Q: What does ωB97X-D3(BJ) give for gaseous Zr(OMe)4(NH3)⁺ (doublet, cation of: amminetetramethoxozirconium)?
A: The largest ∠O–Zr–O is 121 °.

Task: estimate the ωB97X-D3(BJ) result for gaseous ZrF(OH)3⁺ (doublet, cation of: fluorotrihydroxozirconium).
Answer: largest ∠O–Zr–O 118 °

Q: What does ωB97X-D3(BJ) give for gaseous Zr(OMe)4(CO)⁺ (doublet, cation of: carbonyltetramethoxozirconium)?
A: The largest ∠O–Zr–O is 121 °.

Q: What does ωB97X-D3(BJ) give for gaseous ZrCp(OH)3 (name: (cyclopentadienyl)trihydroxozirconium)?
A: The largest ∠O–Zr–O is 106 °.